Simulation summary

[r2SCAN+rVV10] pyrite-type nickel diselenide (No. 205): lattice parameter along the a axis = 5.992 angstrom; vs expt.: a = 5.95 Å (pyrite type)